DFT results

Crystal  Symmetry  System  Theory  Remark  Result
ZrSHBr  -  neutral bromine vacancy (VBr) in a sheet, 48-atom supercell  LDA  doubtful  ionization energy 6.18 eV
CrMo2WPt4Pd4  Pmm2  -  PBEsol  -  net spin moment 0.12 μ_B/atom
Sc4SeS3  Pm-3m  -  r2SCAN  -  D(E) averaged from about 0.4 eV below to about 0.4 eV above EF 0.570 states/eV per atom
Zr₂Ni₂Li  P4/mbm  -  optPBE-vdW  -  ΔHf -0.30 eV per atom
Cd2Zn2Hg2S5Te  P1  -  LDA  doubtful: it includes the strain energy of another functional's geometry  ΔHf -0.50 eV per atom
CsTlF2  C2/m  (001) surface, 10.8 Å film  PBEsol  -  calculated band gap 3.65 eV
TaCu₅  P4/mmm  (110) slab, 3.8 Å slab  LDA  -  WF 4.62 eV
LaPd₆Te₂  I4mm  -  r2SCAN+SOC  -  calculated band gap 0.00 eV
Sr₂ZnPAs  Cmc2₁  (100) slab, 4.2 Å slab  GAM  doubtful: it includes the strain energy of another functional's geometry  surface energy per unit area 0.63 J m-2
HfZrCl₄Br₄  P2  -  r2SCAN+D3(BJ)  -  average volume per atom 30.1 A^3/atom
SrGe₂P₂  R3̄m  carbon substituting for phosphorus (CP), on 1 of 14 sublattice sites  r2SCAN+rVV10  -  D(E) averaged from about 0.4 eV below to about 0.4 eV above EF 0.096 states/eV per atom
Bi₃Se₃O  P6₃/m  (0001) slab, 6.0 Å slab  r2SCAN+rVV10  -  WF 3.55 eV
Ti2NbSn  Fm-3m  neutral Nb vacancy, 32-atom cell, from the pure elements  PBEsol  -  E_f 0.95 eV
Ca₂Cu₄Zn₃Al  P4̄m2  -  HISS  -  D(E) averaged from about 0.4 eV below to about 0.4 eV above EF 0.356 states/eV per atom
Rh₂AgSi  P4/mmm  -  HSE06  doubtful: it includes the strain energy of another functional's geometry  ΔHf -0.61 eV per atom
trirutile-type nickel tantalate  -  -  HSE06  -  net spin moment 0.22 μ_B/atom